Simulation summary

compound, symmetry, system, theory, result
Bi2 S5 Sb2 Se1, -, sheet, PET-OMAD-S (machine-learned potential), highest zone-centre vibration of the computed cell 274.3 cm⁻¹
Sb2TaNbS8, -, sheet, PET-MAD-S 1.6 (machine-learned potential), highest zone-centre vibration of the computed cell 345.4 cm⁻¹
cubic As3 Ga4 Sb1, P-43m, -, GGA-PBE, highest zone-centre vibration of the computed cell 238.0 cm⁻¹; energy of mixing from GaSb and GaAs in the F-43m structure 24.55 meV/atom
rhombohedral F3 Tl1, R-3c, -, GGA-PBE, highest zone-centre vibration of the computed cell 488.9 cm⁻¹
orthorhombic La4 Mg1 O8 Zn1, Cmmm, -, SevenNet-l3i5 (machine-learned potential), highest zone-centre vibration of the computed cell 665.1 cm⁻¹
triclinic S1 Se3 Te2 Zn6, P1, -, r2SCAN meta-GGA, highest zone-centre vibration of the computed cell 276.7 cm⁻¹; energy of mixing from Zn2SeTe and Zn2SeS in the P2 structure 12.65 meV/atom
tetragonal Cl1 I5 Rb2 Sn1, I4mm, -, MACE-MPA-0 (machine-learned potential), highest zone-centre vibration of the computed cell 245.7 cm⁻¹
Ca2TiSnO6, I4/m, -, rigid-ion Morse (force field), highest zone-centre vibration of the computed cell 889.0 cm⁻¹
tetragonal Mo1 O6 W1, P4mm, -, GGA-PBE, highest zone-centre vibration of the computed cell 986.2 cm⁻¹
TiGe2O6, C222, -, GGA-PBEsol, highest zone-centre vibration of the computed cell 995.3 cm⁻¹
tetragonal Ba1 Ca2 O12 Sr1 Ti4, I4/mmm, -, GGA-PBE, highest zone-centre vibration of the computed cell 813.1 cm⁻¹
tetragonal Ba2 Ca1 O12 Sr1 Zr4, I4/mmm, -, rigid-ion Morse (force field), highest zone-centre vibration of the computed cell 967.4 cm⁻¹
CsRbNa2H4O4, Cm, -, PBE+D4, highest zone-centre vibration of the computed cell 3707 cm⁻¹
Pb4TeS3, Pm-3m, -, MACE-MPA-0 (machine-learned potential), highest zone-centre vibration of the computed cell 109.2 cm⁻¹
monoclinic Al1 Ga3 O6, Pm, -, GGA-PBEsol, highest zone-centre vibration of the computed cell 771.2 cm⁻¹; energy of mixing from Al2O3 and Ga2O3 in the R3m structure 34.97 meV/atom
tetragonal Ge1 S8 Sn3, I-42m, -, r²SCAN+D3(BJ)-ATM, highest zone-centre vibration of the computed cell 415.0 cm⁻¹; energy of mixing from GeS2 and SnS2 in the P42/nmc structure 4.039 meV/atom
monoclinic Br2 Nb1 S2, C2/m, -, PBE+D3(BJ), highest zone-centre vibration of the computed cell 580.3 cm⁻¹
3C-SiC, -, -, GFN1-xTB (tight binding), highest zone-centre vibration of the computed cell 712.8 cm⁻¹
cubic S3 Se1 Zn4, P-43m, -, GGA-PBEsol, highest zone-centre vibration of the computed cell 310.2 cm⁻¹; energy of mixing from ZnSe and ZnS in the F-43m structure 7.647 meV/atom
Zr3ClF5, -, sheet, PET-MAD-S 1.6+D3(BJ) (machine-learned potential), highest zone-centre vibration of the computed cell 498.3 cm⁻¹
Mg2CdS3, Cmc21, -, GGA-PBEsol, highest zone-centre vibration of the computed cell 347.6 cm⁻¹; energy of mixing from CdS and MgS in the P63mc structure 0.375 meV/atom
triclinic Al1 In3 Mg4 O20 P4, P1, -, GGA-PBEsol, highest zone-centre vibration of the computed cell 1086 cm⁻¹
orthorhombic As1 In4 Sb3, Amm2, -, PET-OMAD-S (machine-learned potential), highest zone-centre vibration of the computed cell 194.7 cm⁻¹
monoclinic Al1 Ga1 In2 N4, Pm, -, MACE-MPA-0+D3(BJ) (machine-learned potential), highest zone-centre vibration of the computed cell 703.4 cm⁻¹; energy of mixing from InGaN2 and InAlN2 in the Pmn21 structure -1.164 meV/atom